First-principles data

Within harmonic transition-state theory on optB88-vdW//rev-vdW-DF2, dissociation of adsorbed SiH3OC(CH3)(CHC(CH3)(O)) into acac* and SiH3* on Pt(111) (acac: acetylacetonate) (remark: the same calculation in rev-vdW-DF2 missed its lab check on barriers; a lower, chelated state may have been missed; the path may rise further; it probably has a faster way to split; only an estimate, as no saddle converged; further bonds break past the saddle) is found to have a log10 of the forward rate constant in s⁻¹ (200 °C) of 12.4, a log10 of the forward rate constant in s⁻¹ (300 °C) of 12.4 and a log10 of the forward rate constant in s⁻¹ (400 °C) of 12.4.

Within harmonic transition-state theory on optB88-vdW//rev-vdW-DF2, the CH3CHCHN(CH3)CH3* → N(CH3)2* + CH3CHCH* step on the Ni/Si-terminated NiSi(010) slab (bulk axes ordered b < a < c) (remark: the same calculation in rev-vdW-DF2 missed its lab check on barriers) is found to have a log10 of the forward rate constant in s⁻¹ (200 °C) of 7.6, a log10 of the forward rate constant in s⁻¹ (300 °C) of 8.8, a log10 of the forward rate constant in s⁻¹ (400 °C) of 9.6, a log10 of the backward rate constant in s⁻¹ (300 °C, per site at unit coverages) of 2.4 and a log10 of the reaction probability per collision from the gas (300 °C) of 0.0.

CF2C(OH)CHC(CF3)OH(ads) → CF3C(O)CHC(CF2)OH(ads) + H(ads) on Al/Cu-terminated η2-CuAl(001) in the b < c < a axis setting was studied in harmonic transition-state theory on optB88-vdW//rev-vdW-DF2 (remark: the same calculation in rev-vdW-DF2 missed its lab check on barriers), where its log10 of the forward rate constant in s⁻¹ (200 °C) equals 7.5, its log10 of the forward rate constant in s⁻¹ (300 °C) equals 8.5, its log10 of the forward rate constant in s⁻¹ (400 °C) equals 9.2, its log10 of the backward rate constant in s⁻¹ (300 °C, per site at unit coverages) equals 0.4 and its log10 of the reaction probability per collision from the gas (300 °C) equals 0.0.

the elementary step N2O(ad) → N2(ad) + O(ad) on acac-modified Ru(0001) (ligand density 2.5 nm⁻²) (1.59 nm² cell, acac: acetylacetonate) was studied in harmonic transition-state theory on r2SCAN+rVV10//rev-vdW-DF2 (remark: the same calculation in rev-vdW-DF2 missed its lab check on clean surfaces' barriers), where its log10 of the forward rate constant in s⁻¹ (200 °C) equals 11.6, its log10 of the forward rate constant in s⁻¹ (300 °C) equals 11.9, its log10 of the forward rate constant in s⁻¹ (400 °C) equals 12.1, its log10 of the backward rate constant in s⁻¹ (300 °C, per site at unit coverages) equals -11.1 and its log10 of the reaction probability per collision from the gas (300 °C, if the layer doesn't block it) equals 0.0.

Within harmonic transition-state theory on r2SCAN+rVV10//rev-vdW-DF2, Si3H8(ads) → SiH3SiHSiH3(ads) + H(ads) on Si-terminated tetragonal MoSi2(112), N(CH3)2-precovered at 4.0 nm⁻² (simulation cell of 1.24 nm² in the surface plane) (remark: the same calculation in rev-vdW-DF2 missed its lab check on clean surfaces' barriers) is found to have a log10 of the forward rate constant in s⁻¹ (200 °C) of -0.1, a log10 of the forward rate constant in s⁻¹ (300 °C) of 1.9, a log10 of the forward rate constant in s⁻¹ (400 °C) of 3.3, a log10 of the backward rate constant in s⁻¹ (300 °C, per site at unit coverages) of 2.8 and a log10 of the reaction probability per collision from the gas (300 °C, if the layer doesn't block it) of -11.1.

the reaction C2H2* → CHC* + H* on Ru/Si-terminated CsCl-type RuSi(110) with 9.3 SiCl per nm² preadsorbed (simulation cell of 0.97 nm² in the surface plane) was studied in harmonic transition-state theory on RPBE//rev-vdW-DF2 (remark: the surface itself rearranges; the layer rearranges into a lower form than its reference; the layer has a lower arrangement that the search missed), where its log10 of the forward rate constant in s⁻¹ (200 °C) equals -9.4, its log10 of the forward rate constant in s⁻¹ (300 °C) equals -5.3 and its log10 of the forward rate constant in s⁻¹ (400 °C) equals -2.5.

Within harmonic transition-state theory on rev-vdW-DF2, the reaction Ir(EtCp)(chd)* → Ir(chd)* + (EtCp)* on Ir(111) precovered with 5.6 CO per nm² (1.61 nm² cell, chd: 1,3-cyclohexadiene) (remark: this method missed its lab check on clean surfaces' barriers; DFT didn't follow the whole path; the saddle is mainly another motion than the bond's breaking; may be too fast, as any rise to the separated fragments isn't counted) is found to have a log10 of the forward rate constant in s⁻¹ (200 °C) of 5.4, a log10 of the forward rate constant in s⁻¹ (300 °C) of 6.3 and a log10 of the forward rate constant in s⁻¹ (400 °C) of 7.0.

the dissociation of adsorbed SiH3CH3 into adsorbed SiH2CH3 and H on the Co-covered, Si-terminated CoSi2(111) surface (5.4 Co nm⁻²) (simulation cell of 1.12 nm² in the surface plane) was studied in harmonic transition-state theory on RPBE//rev-vdW-DF2 (remark: an adsorbed state may be short-lived; it may split as it lands; the saddle has no imaginary mode on a rigid slab), where its log10 of the forward rate constant in s⁻¹ (200 °C) equals 12.5, its log10 of the forward rate constant in s⁻¹ (300 °C) equals 12.5 and its log10 of the forward rate constant in s⁻¹ (400 °C) equals 12.6.